DFT results

- tetragonal ordered AlAs<sub>0.5</sub>Sb<sub>0.5</sub> [P-4m2], Vac<sub>Al</sub><sup>0</sup> (next to 4 As), 32-atom cell, μ<sub>i</sub> = μ<sub>i</sub>(pure element): PBE+D3(BJ) (remark: doubtful: it includes the strain energy of another functional's geometry) formation energy E<sub>f</sub> 3.56 eV
- monoclinic tantalum tungsten molybdenum silicide TaWMoSi<sub>6</sub> [Cm], W<sub>Si</sub><sup>0</sup> (next to 2 Mo, 5 Si and 3 Ta), 27-atom cell, μ<sub>i</sub> = μ<sub>i</sub>(pure element): r2SCAN formation energy E<sub>f</sub> 2.97 eV
- triclinic ordered Cs<sub>0.5</sub>K<sub>0.5</sub>TlO [P-1], Cs<sub>i</sub><sup>0</sup>, 36-atom cell, μ<sub>i</sub> = μ<sub>i</sub>(pure element): PBEsol formation energy E<sub>f</sub> 1.50 eV
- cubic ordered Ta<sub>0.5</sub>Nb<sub>0.5</sub>Co<sub>2</sub> [F-43m], Co<sub>Ta</sub><sup>0</sup>, 24-atom cell, μ<sub>i</sub> = μ<sub>i</sub>(pure element): MACE-MPA-0 (machine-learned potential) formation energy E<sub>f</sub> 0.63 eV